Calculated properties

We ran HSE06+rVV10 on r2SCAN+rVV10 geometries on one Re atom on free-standing monolayer 1T-HfSe2 with one Se vacancy in the upper face (where it lands from above, in a periodic sheet of 47 atoms) and found that its highest filled level relative to the vacuum (on the atom's side) is -5.83 eV and its lowest empty level relative to the vacuum (on the atom's side) is -4.75 eV.